Compound, Space group, Case, Method, Remark, Result
the reaction CH3C(CH)CHC(C)CH2* + O* → CH3C(C)CHC(C)CH2* + OH* on Ru(10-15), -, -, RPBE//rev-vdW-DF2, not checked against measurements, ΔrE for separately adsorbed species -0.31 eV
gas-phase dissociation Mo(MeCp)(CO)⁻ → Mo(CO) + MeCp⁻, -, -, ωB97M-V//ωB97X-D3(BJ), not checked against measurements; a ground state's spin is unsure, dissociation energy D_0 3.14 eV
ordered Hf0.5Zr0.5O2, "Pc, No. 7", "Fe on the Hf site, polar orthorhombic phase, Hf and Zr in alternate (001) planes, charge -1, spin 5/2, about C1 symmetry, nucleus: O with 1 Fe at 2.01 Å and 2 Zr at 2.02 to 2.15 Å, 2.01 Å from the atom with the most spin", HSE06 hybrid DFT, -, isotropic hyperfine parameter a for ¹⁷O -12.2 MHz; b(¹⁷O) in A∥ = a + 2b -3.21 MHz; electric quadrupole interaction constant eQV_zz/h of O-17 -2.15 MHz; η_EFG 0.79; Voronoi atomic spin population ρ 0.126 electrons; local s-channel spin population (PAW-sphere projection) 0.008 electrons
H-terminated Si0.5Ge0.5(100)-(2×1) (one H per dimer atom), -, "reaction Si-H* + aniline → Si-NHPh* + H2, 1.22 nm² periodic slab model", rev-vdW-DF2//r2SCAN+rVV10, r2SCAN+rVV10 missed its lab check on barriers; one random arrangement of the alloy, "surface reaction barrier starting from the adsorbed state 1.57 eV; transition-state level, with the zero of energy at the separated reactants 1.19 eV"
rutile-phase TiO2 containing 1 Zn in place of Ti and 1 vacant O site per 8 formula units, -, "most stable arrangement identified, unstressed, Cm (No. 8), ideal rutile frame with a ≤ b, mechanically clamped monodomain at 0 K", DFT-LDA, "the same calculation in r2SCAN+rVV10 missed its lab check; the cell is polar, so this may be a frozen ferroelectric's response; undoped rutile TiO2 comes out much too soft", "dielectric constant along c between fields of ±1 MV/cm 74.9; field-induced polarization at 1 MV/cm along c (stiffer field polarity) 6.31 μC/cm²; Wst at 1 MV/cm (along c, stiffer sense) 3.07 J/cm³; field-induced polarization at 1 MV/cm along c (softer field polarity) 6.77 μC/cm²; volumetric energy density stored on charging to 1 MV/cm along c with the softer bias polarity 3.36 J/cm³"
CHCHCHCC* → CHCHCH* + C2* on the Si-terminated (10-11) surface of hexagonal MoSi2, -, -, rev-vdW-DF2, this method missed its lab check, "forward barrier Ea,fwd, referenced to the adsorbed reactant 2.23 eV"
ZnInGaO4, "R3m, No. 160", "vacancy on the O sublattice, ordered structure, O site coordinated by 1 Zn and 3 In, +2 charge state, electron-phonon scattering neglected, defect concentration 1×10²⁰ cm⁻³", PBEsol (partly with r2SCAN force constants) + T-matrix and Boltzmann transport, "the same calculation in r2SCAN missed its lab check on dopants that give free carriers; the defect's scattering is probably a little low; the real, disordered material conducts heat much less well; a lower structure may have been missed; this charge state may not be the stable one", "κL (⊥ c, 300 K) 20.5 W/m·K; κph(300 K) along c 15.7 W/m·K"
gas-phase reaction SiCl3(CH2CH2CH3) + Si(NH2)3 → SiCl2(CH2CH2CH3) + SiCl(NH2)3, -, "second reactant: a molecular model of a K centre, which is a threefold Si with an unpaired electron; surface modeled: silicon nitride", PBE0-D3(BJ)//ωB97X-D3(BJ), not checked against measurements, H(TS) − H(separated reactants) at 298 K on the doublet (S = 1/2) surface 22.3 kJ mol⁻¹
gaseous RuF(CO), -, name: carbonylfluororuthenium, r2SCAN-D4//ωB97X-D3(BJ), not checked against measurements; a ground state's spin is unsure, adiabatic ionization energy 8.79 eV
"MoF6-treated amorphous HfO2 (6.7 OH/nm², bearing MoF5* and F*, with one O transferred from the surface to Mo in the optimized geometry)", -, "reaction MoOF5* + H2 → MoHF5(OH)*, 1.19 nm² periodic slab model", r2SCAN+rVV10, one patch of a glass that a learned potential made; the precursor's own reaction is doubtful, partial charge of the reacting O atom at the transition state from Bader analysis -0.89 e; partial charge of the reacting Mo atom at the transition state from Bader analysis 2.98 e
"initially bare Si(100), with buckled dimers (p(2×2)), after adsorbing 5.1 HBr per nm²", -, "removal of one surface atom as SiHBr(g), 1.18 nm² cell", HSE06//r2SCAN+rVV10, "not checked against measurements; a rebuilt layer, which a real surface needn't reach; an upper bound", "energy of removal at the most favourable site found, using surface ligands where any are needed 3.75 eV"
clean α-Al2O3(0001) surface, -, "O atom (bonded to H and O, and to Al of the surface) of intact adsorbed H2O2, adsorbed at a surface density of 0.73 × 10¹⁴ per cm²", r2SCAN on r2SCAN+rVV10 geometries, "less sure, as electrons probably drifted into a level that the hole pulls down", "Bader atomic charge q(O) in the core-hole final state, hole charge counted -0.55 e; number of electrons gained by the adsorbate on core-hole formation from Bader analysis, which overestimates the charge transfer 0.42"
wurtzite Al0.67Sc0.33N in which Be replaces 6.25% of the cations and 2.08% of the N sites are left vacant for charge compensation, -, "zero pressure, single Al29Sc16Be3N47 SQS realization, uniform (no nucleation or domain walls) switching through the layered hexagonal structure", r2SCAN+rVV10, -, mean displacement of the anion sublattice relative to the cation sublattice 1.017 angstrom; path-averaged dynamical charge of the anion -3.03 e
bare (110) face of molybdenum, -, "reaction Ru(PhEt)(Et-chd) → C16H21Ru* + H* (by C-H scission; Ru(PhEt)(Et-chd) = (1-ethyl-1,4-cyclohexadiene)(ethylbenzene)ruthenium), 1.12 nm² periodic slab model", r2SCAN+rVV10, crowded by its periodic images, C–H separation at the saddle point for the bond that breaks 1.61 angstrom; lower bound on the imaginary frequency of the transition state 1027 cm⁻¹; ΔZPE‡ relative to the separated reactants -0.37 eV
gaseous FeF(CO), -, name: carbonylfluoroiron, r2SCAN-D4//ωB97X-D3(BJ), "not checked against measurements; not a one-electron transition, so may not be a spectrum's first strong band", VIE 9.10 eV
amorphous SiO2 with 4.1 OH per nm², -, "reaction [C4H9O3P]H* + MoOCl4 → [C4H9O3P]MoOCl3* + HCl at a full inhibitor layer of butylphosphonic acid (bound by BuPO3H2 + OH* → PC4H10O3* + H2O; 3.4 per nm²), less one molecule per cell,, 1.45 nm² cell", rev-vdW-DF2//r2SCAN+rVV10, "not checked against measurements; from a constrained structure, not a true saddle; one patch of a glass that a learned potential made; the products lie above the transition state; the slab has a lower form", "transition-state level, with the zero of energy at the separated reactants 0.03 eV"
RuAl(100) slab with one Pt atom substituted at the Ru site 1.3 Å below its Al-terminated surface, -, -, rev-vdW-DF2, -, height h of Pt above the top atoms of the bare surface -1.29 angstrom; displacement Δr of Pt from its nominal lattice site 0.04 angstrom; nearest Pt–Al separation 2.56 angstrom; nearest Pt–Ru separation 2.95 angstrom; Bader charge of the platinum atom -2.36 e; max. host atom displacement 0.08 angstrom
asymmetric 46.4° grain boundary (12 -11 5)/(16 -3 -5) (Σ29) in CsCl-type NiAl, -, -, r2SCAN + Landauer transport, this method missed its lab check on pure metals' clean boundaries; may not be converged, areal resistance 0.665 fΩ m²; mean electron reflectivity seen from the (12 -11 5) grain 42.1 %; mean electron reflectivity seen from the (16 -3 -5) grain 39.0 %; Landauer conductance per unit area 0.6100 ×10¹⁵ S/m²
SiO2 on Si(001) (model 3), -, O atom (bonded to 2 Si at 1.56 to 1.75 Å with an angle of 136°; 2.3 Å from the defect's centre; 3.1 Å into the amorphous SiO2 from the interface) at interstitial H (charge -1; 4.5 Å into the amorphous SiO2 from the interface) in a stack, HSE06 ΔSCF, atoms' shifts narrowly missed their lab check; one small model of the interface, core-level shift (CLS) of O 1s from its mean binding energy inside the pristine (defect-free) amorphous SiO2 -2.73 eV
wurtzite AlN, -, "Si on the N site, charge -1, atom: N with 4 Al at 1.85 to 1.90 Å, 3.2 Å from the defect", HSE06 ΔSCF on r2SCAN geometries, such values missed their lab check, ΔBE(N 1s) vs. defect-free bulk -0.73 eV
the aqueous cleavage of the Ga-P bond of Ga(OH)2(H2O)-PH2 (a cluster model of GaP) by HF, -, "no further explicit waters, etchant at 1 mol/L, a path on which the metal first binds the new group", ωB97M-V/SMD//B3LYP-D4, "this method missed its lab check; the change with temperature is unreliable; the metal has fewer neighbors than in many solids, so may react far more easily than its film; the metal may hold too few waters; ωB97M-V's barriers on metals are below measured ones", ΔG‡ at 80 °C (maximum rise in G from the reactants or any prior minimum) 81.4 kJ mol⁻¹; per-bond log10 TST rate (rate in s⁻¹) for 1 M etchant at T = 80 °C 0.8
non-crystalline Ga-Zn oxide of metal composition Ga:Zn = 1:5, -, "O atom (neighbours Zn at 1.82 Å (which has 3 O), Zn at 2.00 Å (4 O), Zn at 2.06 Å (4 O), Zn at 2.16 Å (4 O); 2.46 Å from the defect) at an O vacancy (charge +2; the missing O was bonded to 4 Zn; nearest metals Zn at 2.1 Å, Zn at 2.3 Å, Zn at 2.3 Å, Zn at 2.4 Å and Zn at 2.9 Å)", r2SCAN meta-GGA, "not checked against measurements; a learned potential made the glass; without the cell's charged background, about 0.2 eV higher per unit of positive charge; with the core hole its sign may differ", initial-state contribution to the O 1s binding energy shift from the average over O atoms in the defect-free film 0.49 eV; initial-state ΔBE(O 1s) vs. the same atom without the defect 0.85 eV
wz-GaN with a cation-site In concentration of 16.7%, -, "(0001) film, εxx = εyy = +1%, single SQS cell (Ga40In8N48), single ferroelectric domain", r2SCAN+rVV10, not checked against measurements, C11 316 GPa; C12 118 GPa; C13 96 GPa; C33 342 GPa; C44 88 GPa
the gas-phase ion-pair formation e⁻ + Hf(NMe2)3(OH) → Hf(NMe2)3⁺ + OH⁻ + e⁻, -, -, B2GP-PLYP-D3(BJ)//ωB97X-D3(BJ), not checked against measurements, thermochemical threshold at 0 K 9.25 eV
F segregated at the Σ9 (114)[1-10] symmetric tilt grain boundary in fcc Rh, -, 1.23 nm² per solute atom, r2SCAN meta-GGA, only its sign was checked against measurements; the host has moments that may be an artifact; the fracture surfaces are metastable, "Rice-Wang change in work of separation per solute atom, solute left in its as-cleaved position (negative if embrittling) -2.95 eV; ΔW_sep per unit area, no solute redistribution after cleavage -0.39 J/m2"
bare (111) face of copper, -, "tetrakis(dimethylamido)hafnium adsorbed on a full inhibitor layer of 1,2,4-triazole (bound by triazole → C2H2N3* + ½ H2; 5.4 per nm²), less one molecule per cell,, 1.48 nm² periodic slab model", optB88-vdW//r2SCAN+rVV10, "not checked against measurements; a better pose may have been missed; the inhibitors move aside, over an unknown barrier", molecular ΔE_ads (negative for binding) -1.66 eV
gaseous AsCl2(NEtMe), -, name: dichloro(ethylmethylamino)arsine, ωB97X-D3(BJ), -, E_ZPE 3.119 eV
bare (110) face of tungsten, -, "SiH2I2 adsorbed on a full inhibitor layer of (dimethylamino)trimethylsilane (bound by SiMe3(NMe2) → SiC5H14N* + ½ H2; 2.0 per nm²), less one molecule per cell,, 1.48 nm² periodic slab model", r2SCAN+rVV10, -, "shortest adsorbate–surface H–W distance (H of the adsorbate, W of the surface) 1.85 angstrom; shortest adsorbate–surface Si–W distance (Si of the adsorbate, W of the surface) 2.45 angstrom; z-position of the precursor Si relative to the top heavy atom of the undisturbed layer -2.8 angstrom; adsorbate net charge from Bader analysis -0.92 e"
GaCl(PH3) → Ga(PH3) + Cl (gas phase), -, -, CCSD(T)//ωB97X-D3(BJ), not checked against measurements, bond dissociation energy (BDE) at 0 K 4.67 eV
a-TiO2 with a surface OH coverage of 4.1 per nm², -, "reaction [C6H6N]* + Ti(NMe2)4 → NMe2* + [C6H6N]Ti(NMe2)3 (Ti(NMe2)4 = tetrakis(dimethylamido)titanium) at a full inhibitor layer of aniline (bound by aniline + OH* → C6H6N* + H2O; 2.7 per nm²), less one molecule per cell,, 10 Pa gas pressure, 1.46 nm² cell", transition-state theory on r2SCAN+rVV10, not checked against measurements; no saddle was found; one patch of a glass that a learned potential made; the products lie above the transition state; with estimated vibrations, log10 γ (γ = reaction probability per collision) at 250 °C -1.0
non-crystalline In-Zn oxide of metal composition In:Zn = 1:5, -, "O atom (bonded to 1 In and 3 Zn at 1.91 to 2.16 Å), defect-free quenched configuration #1", r2SCAN meta-GGA, such values missed their lab check; a learned potential made the glass, C_Q(¹⁷O) 2.49 MHz; quadrupolar asymmetry 0.80
gas-phase ion-pair formation e⁻ + TiCl3(NHtBu) → TiCl3⁻ + NHtBu⁺ (rearranged) + e⁻, -, -, r2SCAN-D4//ωB97X-D3(BJ), not checked against measurements, thermochemical threshold at 0 K 6.63 eV